Computed values

Ti2Hf3WC3 in P3m1 by SOGGA => density of electronic states g(E) within roughly 0.2 eV on either side of the Fermi level 0.753 states/eV per atom
In2Ga3As3Bi2 in R3m by PBEsol => density of electronic states g(E) within roughly 0.2 eV on either side of the Fermi level 0.127 states/eV per atom
V2MoTe6 in C2/m by HSE06+D3(BJ) (remark: doubtful) => density of electronic states g(E) within roughly 0.2 eV on either side of the Fermi level 0.228 states/eV per atom
YZnNiSn2 in I-4m2 by LDA => density of electronic states g(E) within roughly 0.2 eV on either side of the Fermi level 0.249 states/eV per atom
MgYAu2Hg2 in P-3m1 by HSE12s => density of electronic states g(E) within roughly 0.2 eV on either side of the Fermi level 0.395 states/eV per atom
Ca2RuZn6 in P-3m1 by r2SCAN+rVV10+SOC => density of electronic states g(E) within roughly 0.2 eV on either side of the Fermi level 0.377 states/eV per atom
Mo2N (dimolybdenum nitride) in P-31m by LDA => density of electronic states g(E) within roughly 0.2 eV on either side of the Fermi level 0.658 states/eV per atom
ZrZn2Ge in I4/mmm by r2SCAN+rVV10 => density of electronic states g(E) within roughly 0.2 eV on either side of the Fermi level 0.445 states/eV per atom, average v_F 5.324 10⁵ m/s
Ta2GaC in R3m by r2SCAN+SOC => density of electronic states g(E) within roughly 0.2 eV on either side of the Fermi level 0.347 states/eV per atom, average v_F 5.228 10⁵ m/s
BaMgAu2Zn in I-4m2 by WC => density of electronic states g(E) within roughly 0.2 eV on either side of the Fermi level 0.420 states/eV per atom
TiSTe in P-3m1 by LDA => density of electronic states g(E) within roughly 0.2 eV on either side of the Fermi level 0.560 states/eV per atom
W2V2CN3 in Pm, in the unit cell of Nb2V2CN3 by r2SCAN => density of electronic states g(E) within roughly 0.2 eV on either side of the Fermi level 0.449 states/eV per atom
Zr2N in P-31m, on the lattice of Zr2O by r2SCAN-L => density of electronic states g(E) within roughly 0.2 eV on either side of the Fermi level 0.858 states/eV per atom
MgZnAl in I4mm by r2SCAN => density of electronic states g(E) within roughly 0.2 eV on either side of the Fermi level 0.294 states/eV per atom, average v_F 12.41 10⁵ m/s, isotropically averaged Drude plasma energy 9.051 eV, intraband plasma frequency ω_p (E ∥ ab) 9.202 eV, Drude plasma frequency for light polarized along c 8.741 eV, product of resistivity and electron mean free path, averaged over directions 8.278 10⁻¹⁶ Ω m²
Mg5Zn in P-6m2 by PBEsol => density of electronic states g(E) within roughly 0.2 eV on either side of the Fermi level 0.398 states/eV per atom, isotropically averaged Drude plasma energy 6.918 eV, intraband plasma frequency ω_p (E ∥ ab) 6.690 eV, Drude plasma frequency for light polarized along c 7.351 eV, product of resistivity and electron mean free path, averaged over directions 10.99 10⁻¹⁶ Ω m², in-plane ρλ product 11.41 10⁻¹⁶ Ω m²
BaSrCaFeO5 in Imm2, at 8 GPa by PBEsol+SOC => density of electronic states g(E) within roughly 0.2 eV on either side of the Fermi level 0.376 states/eV per atom, maximum magnitude of the site-projected orbital moment 0.059 μ_B